DFT results

compound & symmetry & method & width of the hyperbolic region [eV] & interband ε$_{2}$ averaged over 800–2500 nm \\
\hline
Hf$_{3}$C$_{2}$N & P$\bar{3}$m1, #164 & r2SCAN meta-GGA & 0.00 & 11 \\
LaNiPdAl & R3m, #160 & r2SCAN meta-GGA & 0.00 & 27 \\
Hf$_{2}$TaAu & P4/mmm, #123 & r2SCAN meta-GGA & 0.00 & 38 \\
Tm4Ni13C4 & Cmmm & r2SCAN meta-GGA & 0.00 & 38 \\
Sc2RuPdC & P4/mmm, No. 123 & r2SCAN meta-GGA & 0.00 & 25 \\
Cs$_{3}$Ag$_{2}$HgCl$_{9}$ & P$\bar{3}$m1, #164 & r²SCAN+rVV10 & 0.00 & 4.6 \\
Ba2MgPt3Ge4 & P-4m2 & r2SCAN meta-GGA & 0.00 & 29 \\
Ca2Mg2GeSi & P-6m2 & r2SCAN meta-GGA & 0.00 & 2.6 \\
La$_{2}$RuRh$_{3}$Sb$_{4}$ & P$\bar{4}$m2, #115 & r2SCAN meta-GGA & 0.00 & 27 \\
Nb$_{4}$CoGa & P4/mcc, #124 & r2SCAN meta-GGA & 0.00 & 49 \\
HgIn & R$\bar{3}$m, #166 & r2SCAN meta-GGA & 0.00 & 26 \\
La$_{6}$RuAu$_{5}$ & Immm, #71 & r2SCAN meta-GGA & 0.00 & 27 \\
Hf4GeC2As & P-6m2 & r2SCAN meta-GGA & 0.00 & 27 \\
Sr$_{2}$LaCu$_{6}$ & P6/mmm, #191 & r2SCAN meta-GGA & 0.00 & 29 \\
TaV$_{6}$Mo$_{5}$ & Cmmm, #65 & r2SCAN meta-GGA & 0.00 & 35 \\
La$_{2}$PdGa$_{3}$Al$_{4}$ & P$\bar{4}$m2, #115 & r2SCAN meta-GGA & 0.00 & 44 \\
Ti$_{4}$PdZn & P4/mmm, #123 & r2SCAN meta-GGA & 0.00 & 35 \\
MgPt$_{4}$ & Imma, #74 & r2SCAN meta-GGA & 0.00 & 58 \\
MgHf$_{2}$Pd$_{3}$ & P4/mmm, #123 & r2SCAN meta-GGA & 0.00 & 31 \\
LaAgBiO & P4/nmm, #129 & r2SCAN meta-GGA & 0.66 & 4.3 \\
SrCu$_{2}$ZnGa & Imm2, #44 & r2SCAN meta-GGA & 0.00 & 40 \\
La$_{8}$RuAl$_{2}$ & C2/m, #12 & r2SCAN meta-GGA & 0.00 & 47 \\
Ca$_{2}$Zn$_{12}$Ga$_{5}$ & R$\bar{3}$m, #166 & r2SCAN meta-GGA & 0.00 & 83 \\
ScZrNi$_{2}$ & Amm2, #38 & r2SCAN meta-GGA & 0.00 & 40 \\